First-principles data

[DFT-PBEsol] InBNP in P3m1, -2.4% (0001) biaxial strain, out-of-plane dimension fixed: energy relative to the unstrained cell = 17.20 meV/atom, mean in-plane stress, positive in tension = -8.632 GPa
[DFT-PBE] H4NF in P63mc: mean electron effective mass = 0.63 m_e
[DFT-PBEsol] LiAgF4 in P2_1/c, +3% [100] uniaxial strain: volume = 14 Å³/atom
[DFT-PBE] In3GaO6 in R3: calculated band gap = 1.2 eV
[DFT-PBEsol] Ta2NbWO8 in Imm2, (001) biaxial strain, ε = +1.6%: lattice constant a = 7.064 Å, lattice constant b = 7.067 Å, lattice constant c = 5.623 Å, density = 9.069 g/cm³, mean distance to the nearest neighbour = 2.014 Å, longest distance from O to its first shell of neighbours = 2.118 Å
[DFT-PBE] CdSnNSb in P3m1: calculated band gap = 0.0 eV
[PBE+D3(BJ)] NaSH in R3m: density = 1.901 g/cm³, mean distance to the nearest neighbour = 1.755 Å, lattice constant a = 4.400 Å, lattice constant c = 8.758 Å, shortest distance from Na to another atom = 2.547 Å; vs experiment: NaSH (R-3m): density = 1.79 g/cm³ (given as specific gravity)
[DFT-PBEsol] LiBiO3 in R-3c: shear modulus (Hill average) = 64.95 GPa, Young's modulus (Hill average) = 164.2 GPa, elastic constant C11 = 206.5 GPa, elastic constant C12 = 75.08 GPa, elastic constant C13 = 79.19 GPa